compound  space group  system  method  remark  result
SrHfO3 perovskite with 2 Gd on Sr sites and 1 strontium vacancy per 8 f.u.  -  lowest arrangement found, stress-free, space group Pm, pseudocubic axes a ≤ b ≤ c, single domain at 0 K and fixed strain  r2SCAN+rVV10 with PBEsol's Born charges and ε∞  this method missed its lab check  mean static permittivity 23.6; static permittivity along a 26.2; static permittivity along b 22.7; static permittivity along c 21.9
reaction Si2H6* + Cl* → SiH3SiH2* + HCl* on Si-terminated PtSi(011) (axes b < a < c) precovered with 6.3 Cl per nm²  -  1.58 nm² cell  optB88-vdW//rev-vdW-DF2  the same calculation in rev-vdW-DF2 missed its lab check on clean surfaces' barriers; the layer rearranges into a higher form than its reference, and a lower one may exist; the barrier may be too high, as the path starts above the reactants' lowest state; the surface itself rearranges  activation barrier from the separately adsorbed reactants 1.64 eV
HNMe2 adsorbed on amorphous Si3N4 with 4.3 F and 4.3 NH per nm²  -  coverage 0.86 per nm², intact  rev-vdW-DF2//r2SCAN+rVV10  not checked against measurements; one small patch, and a learned potential made the glass; the surface is metastable, as it has a lower form  adsorption energy (negative if bound) -1.02 eV
clean TiN(100)  -  ordered monolayer of the thiol C11H22S (R-SH → RS* + ½ H2, R = undec-10-enyl), 4.48 molecules per nm², 2 per cell  optB88-vdW on rev-vdW-DF2 geometries  not checked against measurements  reaction energy per molecule (from the uncoated surface and the gas, negative if favourable) -2.43 eV
AuAl2 (purple plague)  No. 225  fluorite-type structure, in shear on (001) along [110], other stresses relaxed  DFT-PBEsol  -  true shear stress (at 1.4% shear strain) 0.69 GPa; true shear stress (at 3.5% shear strain) 1.70 GPa; true shear stress (at 7% shear strain) 3.55 GPa; true shear stress (at 10.5% shear strain) 5.49 GPa
amorphous In-Ga-Zn oxide (In:Ga:Zn = 2:3:1)  -  O atom (bonded to 1 In and 2 Ga at 1.83 to 2.24 Å), defect-free, quenched sample 4  LAK on r2SCAN geometries  such values missed their lab check; a learned potential made the glass  quadrupole coupling C_Q of ¹⁷O 4.68 MHz
gas-phase ion-pair formation e⁻ + ZrCp(OH)2 → ZrCp(OH)⁺ + OH⁻ + e⁻  -  -  CCSD(T)//ωB97X-D3(BJ)  not checked against measurements  thermochemical threshold energy at 0 K 9.59 eV
ordered Hf0.5Zr0.5O2  No. 2  Pt at the Hf position (PtHf), an ordered alloy  DFT-r2SCAN  -  Bader charge of the Pt atom (defect charge +2) 1.93 e; Bader charge of the Pt atom (defect charge +1) 1.82 e; Bader charge of the Pt atom (defect charge 0) 1.65 e; Bader charge of the Pt atom (defect charge -2) 0.90 e; Bader charge of the Pt atom (defect charge -4) 0.01 e